Calculated properties

| Compound | System | Theory | Remark | Result |
|---|---|---|---|---|
| the reaction Ru(chd)(CO)3* + O* → Ru(CO)3* + cyclo[CH(O)CH2CH2CHCHCH]* on Ru(0001) precovered with 7.5 O per nm² | 1.59 nm² cell, chd: 1,3-cyclohexadiene | r²SCAN+rVV10//rev-vdW-DF2 | the same calculation in rev-vdW-DF2 missed its lab check on clean surfaces' barriers; the barrier may be too high, as the path starts above the reactants' lowest state; only an estimate, as no saddle converged | activation barrier from reactants adsorbed at infinite separation 3.71 eV |
| SiH2(NEt2)2 adsorbed on bare AlN(10-10) | coverage 0.59 per nm², intact | rev-vdW-DF2//r²SCAN+rVV10 | not checked against measurements; partly dissociated, with a bond stretched by over 18% | adsorption energy E_ads (negative = exothermic) -4.11 eV |